Calculations on CdZn3S2Se2 [R3m] with MS0 yield an E_f of -0.7 eV/atom.

With GGA-PBEsol, we obtain for Sc8Se7S5 [C2] a computed minimum direct energy gap of 0.552 eV.

With WC, we obtain for Cu4Au [I4/m] (remark: without LO-TO splitting) an ω_max(Γ) of 226 1/cm.

With SevenNet-l3i5 (machine-learned potential), we obtain for Al4Y3Ge2 [P-62m] a lowest zone-centre optic mode frequency (negative when imaginary) of 102.9 1/cm.

Calculations on SiSSe [Ima2] with HSE06+D3 yield a computed bandgap energy of 3.5 eV.

With r²SCAN, we obtain for LuLi3Br6 [R3] (remark: without LO-TO splitting) an ω_max(Γ) of 262 1/cm.

With GGA-PBEsol, we obtain for AlIn4As3Sb2 [R3m] (under biaxial strain of -0.75% in the (0001) plane) a lowest zone-centre optic mode frequency (negative when imaginary) of 26.37 1/cm.

Calculations on Pb7Se5Te2 [R-3m] with GGA-PBEsol yield an E_f of -0.5 eV/atom.

With GGA-PBEsol, we obtain for ZnMg5S3Se3 [R3] an average volume per atom of 24 A^3/atom.

With WC, we obtain for NiRuSc2 [P4/mmm] (remark: doubtful) an average Fermi velocity of 3.810 10⁵ m/s.

Calculations on NiCo3NbTa [R3m] with SevenNet-l3i5 (machine-learned potential) yield a B0 of 237 GPa.

With DD-RSH-CAM, we obtain for AlIn5P4As2 [P3m1] (under biaxial strain of +1.6% in the (0001) plane) a computed bandgap energy of 1.2 eV.